Calculated properties

Crystal, Space group, System, Functional, Result
Lu₃InN₂, P6₃/mmc, -, r2SCAN+rVV10, formation energy from the elements -1.58 eV/atom
ZnInAlS₄, I4̄, (100) surface plane, r²SCAN, E_surf 0.59 J m-2
CuBSeS, Cc, -, HSE06, calculated E_g^dir 2.37 eV
BaSrMgAs2, Cmc21, -, r2SCAN+rVV10, theoretical density 4.40 g/cm³; ΔE vs. competing phases -23 meV per atom; E_coh 3.72 eV/atom
BiSc4Te3, P63/mmc, -, r²SCAN, average interband ε_2 from 800 to 2500 nm 16.4; average C_abs/V of a small sphere in water (λ = 700–1350 nm) 11.2 μm² per μm³; average C_abs/V of a small sphere in water (λ = 400–700 nm) 14.2 μm² per μm³
Fe₃Zn₄, P6₃/m, -, PBEsol, average transport spin polarization P (phonon scattering only) 91 %; largest phonon-limited transport spin polarisation along any direction 93 %; absolute value of the average spin polarisation of the phonon-limited current 91 %; phonon-limited resistivity along the most conductive direction at 300 K 8.38 μΩ cm
Sc₅OsZn₄, P4/mmm, -, r²SCAN, shear modulus G 58 GPa; elastic modulus 144 GPa
Cu2SiSe2S, Cmc21, -, B3LYP, V/N 21.0 A^3/atom